compound & space group & case & theory & remark & formation energy E$_f$ [eV] \\
\hline
Hf$_3$Ta$_3$NbC$_7$ & P1, #1 & neutral niobium-on-hafnium antisite (site 1 of 3), 28-atom cell, chemical potentials of the pure elements & HSE06 & doubtful: it includes the strain energy of another functional's geometry & 0.9 \\
K$_2$MoO$_3$S & C2/m, #12 & neutral sulfur-site vacancy, 28-atom cell, chemical potentials of the pure elements & r2SCAN+D3(BJ)-ATM & - & 3.5 \\
Pt4S2Se3Te3 & Pm & neutral Se-on-Te antisite (site 3 of 3), 24-atom cell, from the pure elements & PBEsol & - & 0.0 \\
Sc2CoNiGa10 & P4/mmm & neutral Ga vacancy (next to 8 Ga and 4 Sc), 28-atom cell, from the pure elements & HSE06 & doubtful: it includes the strain energy of another functional's geometry & 1.2 \\